DFT results

Compound & System & Theory & Remark & Onset of the O K-edge absorption (where the cross-section reaches 0.25 Mb) [eV] & Centroid of the O K-edge absorption (over 528 to 548 eV) [eV] & Peak energy of the O K-edge absorption (1st of 3 peaks) [eV] & Peak energy of the O K-edge absorption (2nd of 3 peaks) [eV] & Peak energy of the O K-edge absorption (3rd of 3 peaks) [eV] \\
\hline
amorphous InGaZnO$_4$ & O atom (neighbours Ga at 1.83 Å (which has 4 O), Zn at 1.87 Å (4 O), In at 2.18 Å (6 O)), pristine, quenched model 2, 1 eV broadening, energies calibrated against the measured ZnO peak & r2SCAN with half a core hole & such values missed their lab check; a learned potential made the glass & 532.07 & 539.21 & 534.7 & 537.8 & 546.7 \\